Within ωB97M-V with measured sublimation enthalpies, the platinum film growth reaction PtF6(g) + 3 SiH(CH3)3(g) → Pt(s) + 3 SiF(CH3)3(g) + 3 HF(g) (remark: this method missed its lab check) is found to have a 298 K reaction enthalpy of -15.66 eV. Within one-shot HSE06 on r2SCAN+rVV10 orbitals and geometries, a free-standing (101) film of 8 cation layers cut from non-polar orthorhombic (Pbcn) Hf0.5Zr0.5O2 (indexed on a 4.9 × 5.7 × 5.2 Å cell, Hf and Zr in alternate planes, bare) (remark: not checked against measurements; it may have no barrier to the lower form; only metastable; the k-mesh can miss a band edge) is found to have an IE (lower-E_vac face) of 7.58 eV, a χ (face with higher E_vac) of 2.07 eV and a computed energy gap (counting any surface states) of 5.57 eV.